Compound  Functional  Remark  Minimum energy thermochemically required for the reaction at 0 K [eV]
F⁻ formation from gaseous CuF(NH₂) by electron-induced ion-pair dissociation, leaving Cu(NH₂)⁺  CCSD(T)//ωB97X-D3(BJ)  not checked against measurements  8.77
I⁻ formation from gaseous SnBrI₂ by electron-induced ion-pair dissociation, leaving SnBrI⁺  PBE0-D3(BJ)//ωB97X-D3(BJ)  not checked against measurements  7.05
gas-phase ion-pair formation e⁻ + Ga(vinyl)3 → Ga(vinyl)2⁺ + C2H3⁻ + e⁻  r2SCAN-D4//ωB97X-D3(BJ)  not checked against measurements  9.02
neutral loss of CO on electron ionization of gas-phase FeI₂(CO)₄ (giving rearranged FeI₂(CO)₃⁺ + 2e⁻)  r2SCAN-D4//ωB97X-D3(BJ)  not checked against measurements; a ground state's spin is unsure; lacks the spin-orbit correction  10.24
CdF⁻ + F dissociation channel of electron attachment to an isolated CdF₂ molecule  r2SCAN-D4//ωB97X-D3(BJ)  not checked against measurements  2.37
dissociative electron attachment to gas-phase Si(SiH₃)Cl₂ forming SiH₃⁻ and SiCl₂  ωB97M-V//ωB97X-D3(BJ)  not checked against measurements  -0.04
the gas-phase dissociative ionization e⁻ + Ta(NEt)F3 → Ta(NEt)F2⁺ + F + 2 e⁻  B2GP-PLYP-D3(BJ)//ωB97X-D3(BJ)  not checked against measurements  14.35
electron-induced dipolar dissociation of gaseous SiF(OSiH₃) into SiF⁺ and SiH₃O⁻  PBE0-D3(BJ)//ωB97X-D3(BJ)  not checked against measurements  9.92
gas-phase dissociative electron attachment e⁻ + InMeEt → InEt + CH3⁻  B2GP-PLYP-D3(BJ)//ωB97X-D3(BJ)  not checked against measurements  1.10
gas-phase dissociative electron attachment e⁻ + BMe2(NEtMe) → BMe2 + NEtMe⁻  CCSD(T)//ωB97X-D3(BJ)  not checked against measurements  4.69
gas-phase EI fragmentation pathway TeCl(SH) + e⁻ → [TeCl]⁺ + SH + 2e⁻  ωB97M-V//ωB97X-D3(BJ)  not checked against measurements  11.07
the gas-phase dissociative electron attachment e⁻ + LaCl3(OMe2) → LaCl3⁻ + Me2O  PBE0-D3(BJ)//ωB97X-D3(BJ)  not checked against measurements  -0.30
gas-phase EI fragmentation pathway ZnCl₂(OH₂) + e⁻ → [ZnCl₂]⁺ + H₂O + 2e⁻  B2GP-PLYP-D3(BJ)//ωB97X-D3(BJ)  not checked against measurements  12.23
H⁻ formation from gaseous CoHF₂ by electron-induced ion-pair dissociation, leaving CoF₂⁺  r2SCAN-D4//ωB97X-D3(BJ)  not checked against measurements  11.59
gas-phase electron-impact dissociative ionization ZrOI₂ + e⁻ → O⁺ + ZrI₂ + 2e⁻  PBE0-D3(BJ)//ωB97X-D3(BJ)  not checked against measurements  21.24
gas-phase dissociative electron attachment e⁻ + Ti(NEt2)2 → Ti(NEt2) + NEt2⁻  ωB97M-V//ωB97X-D3(BJ)  not checked against measurements; a ground state's spin is unsure  2.81